Computed values

Within GW (G0W0 from r2SCAN), ordered Hg<sub>0.5</sub>Cd<sub>0.5</sub>Te (Cm) is found to have a calculated band-gap energy of 0.68 eV.
Within HSE06, Ba<sub>3</sub>LaFe<sub>2</sub>O<sub>9</sub> (P-3m1) is found to have a calculated band-gap energy of 0.00 eV.
Within HSE06, Tl<sub>2</sub>NiF<sub>4</sub> (I4/mmm) is found to have a calculated band-gap energy of 4.50 eV.
Within HSE06, BaCa(OH)<sub>2</sub>Cl<sub>2</sub> (P3m1) is found to have a calculated band-gap energy of 6.46 eV.
Within HSE06, InP<sub>5</sub> (Pmc2<sub>1</sub>) is found to have a calculated band-gap energy of 0.91 eV.
Within HSE06, Li<sub>2</sub>UZr<sub>2</sub>S<sub>6</sub> (C2/m) is found to have a calculated band-gap energy of 0.00 eV.
Fe2Ge3O8 (C2/m) was studied in r2SCAN+U, where its calculated band-gap energy equals 1.85 eV.
GdMnFeSi<sub>2</sub> (I-4m2) was studied in r2SCAN, where its calculated band-gap energy equals 0.00 eV.
Within HSE06, RbSeS<sub>4</sub> (P-1) is found to have a calculated band-gap energy of 1.76 eV.
Na<sub>4</sub>MoO<sub>5</sub> (P-1) was studied in HSE06, where its calculated band-gap energy equals 4.39 eV.
BaY<sub>2</sub>MnS<sub>5</sub> (I4/mcm) was studied in HSE06, where its calculated band-gap energy equals 2.09 eV.
Within HSE06, MnPtO<sub>4</sub> (I4<sub>1</sub>md) is found to have a calculated band-gap energy of 1.27 eV.
Within r2SCAN, Ba4AgInO (Cmcm) is found to have a calculated band-gap energy of 0.00 eV.
Within r2SCAN+U, ZrVSi<sub>2</sub>O<sub>7</sub> (C2) is found to have a calculated band-gap energy of 2.10 eV.
MnRh<sub>4</sub>Al<sub>3</sub> (I4/mmm) was studied in r2SCAN, where its calculated band-gap energy equals 0.00 eV.
In2Sn2Se5 (C2/m) was studied in HSE06, where its calculated band-gap energy equals 0.33 eV.
USc3Rb3Se8 (R-3m) was studied in HSE06, where its calculated band-gap energy equals 2.09 eV.
Within HSE06, HfOs2 (P63/mmc) is found to have a calculated band-gap energy of 0.00 eV. When HfOs2 (P63/mmc) is measured, the band gap is 0 eV (C14, a metal, no gap).
Within HSE06, Rb2LiCmBr6 (Fm-3m) is found to have a calculated band-gap energy of 5.32 eV.
Ca2TeO5 (C2/c) was studied in HSE06, where its calculated band-gap energy equals 4.48 eV.
Within HSE06, Tl<sub>2</sub>BaPaSe<sub>4</sub> (P2/m) is found to have a calculated band-gap energy of 1.71 eV.
Fe<sub>10</sub>O<sub>9</sub>F<sub>11</sub> (P1) was studied in HSE06, where its calculated band-gap energy equals 1.69 eV.
Within HSE06, RaSr2Po3 (P-3m1) is found to have a calculated band-gap energy of 2.17 eV.
Within HSE06, LuNbN<sub>2</sub> (P6<sub>3</sub>/mmc) is found to have a calculated band-gap energy of 0.68 eV.
Within HSE06, LaZn<sub>2</sub>GeN (Cmcm) is found to have a calculated band-gap energy of 0.00 eV.
Ba2CoTeO6 (Fm-3m) was studied in HSE06, where its calculated band-gap energy equals 2.91 eV.
FrAlPo<sub>2</sub> (C2/c) was studied in HSE06, where its calculated band-gap energy equals 2.14 eV.
Sr<sub>8</sub>P<sub>5</sub>H (I-4) was studied in HSE06, where its calculated band-gap energy equals 2.18 eV.
Within HSE06, XeNO<sub>3</sub>F (P2<sub>1</sub>/c) is found to have a calculated band-gap energy of 4.43 eV.
Within HSE06, C9H9CrNO7 (Cc) is found to have a calculated band-gap energy of 3.80 eV.
FrYbCuS3 (Cmcm) was studied in HSE06, where its calculated band-gap energy equals 0.70 eV.
K<sub>5</sub>AmO<sub>6</sub> (C2/m) was studied in r2SCAN, where its calculated band-gap energy equals 0.53 eV.